Task: estimate the DFT-HSE06 result for the Al_Hf-Hᵢ associate in ferroelectric orthorhombic HfO₂ (charge +1, spin 1/2, about C1 symmetry, nucleus: Hf with 7 O at 2.05 to 2.26 Å, 2.13 Å from the atom with the most spin) (remark: a lower, rearranged state exists; the electron may be partly the host's own).
Answer: spin-up minus spin-down electron count in the atom's Voronoi cell -0.008 electrons and N_d↑ − N_d↓ in the atom's PAW sphere -0.008 electrons

Task: estimate the DFT-r2SCAN result for H_i in a-InGaSnZnO (In:Ga:Sn:Zn = 2:1:1:2) (structure 3, 145 atoms per cell) (remark: a learned potential made the glass; not checked against measurements).
Answer: mean relative energy of all O-site configurations vs. the lowest-energy structure found, charge +1 0.65 eV and energy scatter (1σ) over all O sites, charge +1 0.33 eV

Task: estimate the rev-vdW-DF2 result for SiH₄ on Si-terminated tetragonal MoSi₂(112) with 2.4 (CH₃)₃CN nm⁻² preadsorbed (lateral cell area: 1.65 nm²).
Answer: Bader net charge Q_ads 0.00 e, work function change upon adsorption, ΔΦ 0.05 eV and top harmonic vibrational frequency of the adsorbed species 2175 1/cm

Q: What does DFT-r2SCAN give for an excess Y atom in non-crystalline In₂O₃ (charge state q = +3, arithmetic mean over cells) (remark: a learned potential made the glass)?
A: The Q_Bader(Y) at the saddle point of the migration path is 2.19 e, the M_tot (migration transition state) is 0.0 μB, the shortest interatomic distance to Y at the migration transition state is 2.11 Å and the E_strain(TS) of the amorphous host, migration is 7.33 eV.